Computed values

amorphous InGaZnO₄ surface carrying 6.9 × 10¹⁴ OH/cm², band of the O-H stretch of weakly hydrogen-bonded OH bonded to Ga (one mode per cell) at the reacting site before the step O-H* + Si(OEt)4 → O-Si(OEt)3* + EtOH, 1.2 nm² supercell | r2SCAN+rVV10 (remark: such values missed their lab check in r2SCAN+rVV10; one small patch, and a learned potential made the glass; rough for a hydrogen-bonded group) | anharmonic wavenumber (Morse estimate): 3491 cm-1
α-cristobalite SiO₂(101) surface with 4.9 single silanol groups per nm², band of the O-H stretch of hydrogen-bonded OH bonded to Ta (one mode per cell) at the reacting site after the step Ta-O-H* + HfCl4 → Ta-O-HfCl3* + HCl (earlier: TaCl5 binds at O-H and loses Cl as HCl, then H2O replaces the grafted group's Cl with OH, releasing HCl (four times)), 1.6 nm² supercell | r2SCAN+rVV10 (remark: such values missed their lab check in r2SCAN+rVV10; the product may have lower forms; rough for a hydrogen-bonded group) | anharmonic wavenumber (Morse estimate): 3186 cm-1
β-Si3N4(10-10) with 4.5 NH2 and 4.5 NH per nm², band of the symmetric N-H stretch of hydrogen-bonded NH2 bonded to Si (2 modes per cell) at the reacting site before the step N-H* + SiMe3(NMe2) → N-SiMe3* + HNMe2, 1.3 nm² cell | r2SCAN+rVV10 (remark: such values missed their lab check in r2SCAN+rVV10; rough for a hydrogen-bonded group) | anharmonic wavenumber (Morse estimate): 3258 cm-1
hydroxylated monoclinic HfO₂(1̄11) with terminal and bridging OH densities of 2.3 and 2.3 nm⁻² respectively, band of the O-H stretch of hydrogen-bonded OH bonded to two Hf (one mode per cell) at the reacting site after the step OH* + MeSO3H → O3SMe* + H2O, 1.3 nm² supercell | r2SCAN+rVV10 (remark: such values missed their lab check in r2SCAN+rVV10; the product may have lower forms; rough for a hydrogen-bonded group) | anharmonic wavenumber (Morse estimate): 3521 cm-1
(101̄0) surface of GaN with one NH₂ group bonded to each outermost gallium and one hydrogen atom to each outermost nitrogen, band of the antisymmetric N-H stretch of hydrogen-bonded NH2 bonded to Ga (one mode per cell) at the reacting site after the step N-H* + SiMe3(NMe2) → N-SiMe3* + HNMe2, 1.0 nm² supercell | r2SCAN+rVV10 (remark: the product may have lower forms; rough for a hydrogen-bonded group) | anharmonic wavenumber (Morse estimate): 3392 cm-1